Calculated properties

compound  space group  system  theory  remark  result
Ni diffusion along the coincident-site Cu(111)/Si₃N₄(0001) heterointerface (β-Si₃N₄)  -  coincidence-site match of 9:1 surface cells, θ = 0°, Si₃N₄ strain -0.3%, -0.3%  DFT-PBEsol  the same calculation in r2SCAN missed its lab check; an idealized interface  energy of the segregated solute minus that at its most stable site in bulk Cu -0.30 eV
cubic indium(III) oxide  -  substitutional nitrogen impurity at the oxygen site complexed with a substitutional zinc impurity at the indium site (N_{O}–Zn_{In}), charge +1, spin 1/2, on the In site with 6 O at a mean 2.19 Å, about C1 symmetry, nucleus: Zn with 5 O at 2.02 to 2.15 Å, part of the defect, 2.34 Å from the atom with the most spin  r2SCAN on HSE06 geometries  -  C_Q(⁶⁷Zn) 24.8 MHz; spin density integrated over the atom's Voronoi cell 0.017 electrons
bare GaSb(110)  -  reaction Mg (adatom) + Ga (top layer) → Mg (top layer) + Ga (adatom) (incorporation of an adatom), 1.58 nm² supercell  r2SCAN+rVV10  includes a rearrangement of the surface  Bader charge of Mg as an adatom 1.33 e
hydroxylated α-Al₂O₃(0001) surface with 15.3 bridging OH groups per nm²  -  band of the bend of OH bonded to two Al (the 2nd highest in wavenumber of 3 such; 5 modes per cell) at the reacting site after the step O-H* + (O)2MoF4* → (O)3MoF3* + HF (earlier: MoF6 binds at O-H and loses F as HF, then the grafted group loses F as HF to another O-H), 1.4 nm² surface cell  r2SCAN+rVV10  not checked against measurements; the product may have lower forms  integrated IR absorption intensity per cell, polarised along the surface normal 94 km/mol
OH-terminated α-cristobalite SiO₂(101) with 4.9 single Si-OH groups per nm²  -  band of the antisymmetric Sn-N stretch of N bonded to two C and Sn (mixed with the skeletal bend at N bonded to two C and Sn; 2 modes per cell) at the reacting site after the step O-SiMe3* + Sn(NMe2)4 → O-Sn(NMe2)3* + SiMe3(NMe2) (earlier: SiMe3(NMe2) binds at O-H and loses NMe2 as HNMe2), 1.6 nm² surface cell  DFT-PBEsol  the product may have lower forms  average bond length for the stretching mode 2.050 angstrom
gaseous SiF(OMe)2  -  name: fluorodimethoxosilicon  G0W0@ωB97X-D3(BJ)//ωB97X-D3(BJ)  not checked against measurements  electron binding energy of occupied level 7, numbered downward from the highest with degenerate levels taken together 15.2 eV; electron binding energy of occupied level 8, numbered downward from the highest with degenerate levels taken together 15.5 eV; electron binding energy of occupied level 9, numbered downward from the highest with degenerate levels taken together 15.6 eV; electron binding energy of occupied level 10, numbered downward from the highest with degenerate levels taken together 16.0 eV; electron binding energy of occupied level 11, numbered downward from the highest with degenerate levels taken together 16.2 eV; electron binding energy of occupied level 12, numbered downward from the highest with degenerate levels taken together 16.4 eV
monoclinic hafnia  P2₁/c  substitutional barium impurity at the hafnium site complexed with a substitutional barium impurity at the hafnium site (Ba_{Hf}–Ba_{Hf}), charge 0, on the O site with 3 Hf at 2.04 to 2.14 Å, atom: Ba with 10 O at 2.34 to 3.25 Å, part of the defect  DFT-r2SCAN  -  net Bader charge on Ba in the ground state 1.58 e
orthorhombic Al3 Ni1  Pnma  carbon at an interstitial site complexed with an aluminum-site vacancy (Cᵢ–V_{Al}), V_Al on the 4c site  DFT-PBEsol  not checked against measurements  ΔE_f relative to the most stable C site (Al-rich limit set by E_f = 0 for a native defect) 1.67 eV; ΔE_f relative to the most stable C site (Ni-rich limit set by E_f = 0 for a native defect) 0.65 eV; formation energy relative to the most stable C site, at the midpoint of the chemical potential range 0.96 eV
near-interface V_Si-2H complex at SiO₂ on Si₀.₇₅Ge₀.₂₅(001) coherently strained to Si  -  depth in Si₀.₇₅Ge₀.₂₅ = 3.5 Å, relative to interface 1  DFT-r2SCAN  one site in one model; a nearby site is lower; a lower state of another sort isn't counted; includes a wider rearrangement of the stack; not checked against measurements  binding energy (positive if bound) relative to 2 separate atoms of interstitial H 8.3 Å into the Si0.75Ge0.25 (Fermi level at the VBM of Si0.75Ge0.25) 4.03 eV; binding energy (positive if bound) relative to 2 separate atoms of interstitial H 8.3 Å into the Si0.75Ge0.25 (Fermi level at mid-gap of Si0.75Ge0.25) 4.40 eV
F on O's site in amorphous In-Ga oxide (In:Ga = 1:2)  -  at an O site originally bonded to Ga at 1.85 Å, In at 2.12 Å, In at 2.19 Å, Ga at 2.21 Å  HISS  a learned potential made the glass; not checked against measurements; one site in one model  Fermi level, counted upwards from the conduction band minimum, at which the ion takes two electrons and parts into a neutral O vacancy and a distant ion (charge +1) 0.01 eV
Ru(0001), with a quarter layer of O in hcp hollows (2×2)  -  band of the C-C stretch of CH bonded to two C and Pt (mixed with the bend of CH bonded to two C and Pt; C-C stretch of CH2 bonded to C and Ru; the 4th highest in wavenumber of 4 such; one mode per cell) at the reacting site after the step Pt(MeCp)Me3 → C9H15Pt* + H* (Pt(MeCp)Me3 dissociates at a C-H bond of the ring's methyl), 1.0 nm² cell  rev-vdW-DF2  such values missed their lab check in r2SCAN+rVV10; the product may have lower forms  harmonic vibrational wavenumber ν̃ 1209 1/cm
O_i near the a-HfO₂/a-In₂O₃ interface  -  site 6.8 Å deep on the a-In₂O₃ side of interface 1, coordination 1 In + 2 O for q = +2, 4 In for q = -2, E_F at the a-In₂O₃ VBM, chemical potential from molecular O₂  DFT-HSE06  one site in one model; its depth differs with its charge; not checked against measurements  E_form(q = +2) -2.14 eV